Calculations on Pt2CoHfSi4 (Pm) with PBE (remark: doubtful: it includes the strain energy of another functional's geometry) yield a formation energy of -0.52 eV per atom.
Calculations on Cu4AgPt (Pm) with LDA (remark: doubtful: it includes the strain energy of another functional's geometry) yield a formation energy of -0.02 eV per atom.
With PET-OMAD-S+D3(BJ) (machine-learned potential), we obtain for wurtzite indium arsenide a formation energy of -0.12 eV per atom. When InAs (F-43m) is measured, the formation enthalpy is -58.6 kJ/mol, or -0.304 eV/atom (298 K).
Calculations on GeSi3C4 (Pmm2) with rev-vdW-DF2 yield a formation energy of 0.53 eV per atom.
With PBEsol, we obtain for WSnC2 (P3m1) a formation energy of 0.80 eV per atom.
With optB88-vdW, we obtain for Ge2Sc2Te5 (P-3m1) (remark: doubtful: it includes the strain energy of another functional's geometry) a formation energy of -0.74 eV per atom.
Calculations on β-H2NiO2 (started as P-3m1) with r²SCAN+rVV10 yield a formation energy of -1.15 eV per atom. When it is measured, the formation enthalpy is -530 kJ/mol.
Calculations on W3GeSi5 (Imm2) with PBE yield a formation energy of -0.26 eV per atom.
With LDA, we obtain for antiperovskite SnSr3O (Pm-3m) a formation energy of -1.85 eV per atom.
With r2SCAN, we obtain for AlFeLa2O6 (P4/mmm) a formation energy of -3.20 eV per atom.
Calculations on InScSiGeO7 (C2) (C2 order with 100% unlike pairs) with r2SCAN yield a formation energy of -2.66 eV per atom.
With MACE-MPA-0 (machine-learned potential), we obtain for Co4Li4PAs3 (Amm2) a formation energy of -0.55 eV per atom.
With PBE, we obtain for zinc-blende SiGe (F-43m) a formation energy of 0.03 eV per atom.
Calculations on Al2GaAsSb2 (Cm) with r²SCAN+SOC yield a formation energy of -0.34 eV per atom.
Calculations on Pt2TiCu9 (P4/mmm) with PBEsol yield a formation energy of -0.08 eV per atom.
With PBE, we obtain for VBiSe4 (Cm) a formation energy of -0.31 eV per atom.
With PET-OMat-S (machine-learned potential), we obtain for TaCr4C5 (R-3m) a formation energy of 0.02 eV per atom.
Calculations on Au3Ag4In5 (P3m1) with PBE+D3(BJ) yield a formation energy of 0.04 eV per atom.
Calculations on SbB3N4 (P-6m2) with LDA yield a formation energy of 0.77 eV per atom.
Calculations on TiZr6GeO16 (C2) with r2SCAN yield a formation energy of -3.50 eV per atom.
With PBEsol, we obtain for AlCuAg (I4mm) a formation energy of -0.13 eV per atom.
Calculations on Hg4Se3Te (P3m1) with SevenNet-0 (machine-learned potential) yield a formation energy of -0.20 eV per atom.
Calculations on NbZr2TiSi4 (Pmmm) with PBE yield a formation energy of -0.49 eV per atom.
With revPBE, we obtain for Ta2Zn2O7 (Fd-3m) (remark: doubtful: it includes the strain energy of another functional's geometry) a formation energy of -2.15 eV per atom.